1. hydrogen-occupied oxygen vacancy (one H) in a-In-Ga-Zn-O, metal atomic ratio In:Ga:Zn = 3:1:2, mean over sites: r2SCAN + transition-state theory (remark: a learned potential made the glass; not checked against measurements; in r2SCAN it would probably ionise first at some sites) log10 of the lowest-barrier hop's rate per second (charge +1, H moves among the metals, at 100 °C) -7.9, log10 of the lowest-barrier hop's rate per second (charge +1, H moves among the metals, at 250 °C) -2.1, log10 of the lowest-barrier hop's rate per second (charge +1, H moves among the metals, at 400 °C) 1.2